Calculated properties

At the SCAN+rVV10 level, Fr2Rb2CuAg3Te4 (Cm) (remark: doubtful: it includes the strain energy of another functional's geometry) shows an E_mix (ref. FrRbAg2Te2 and FrRbCu2Te2, both P-3m1) of 8.761 meV/atom.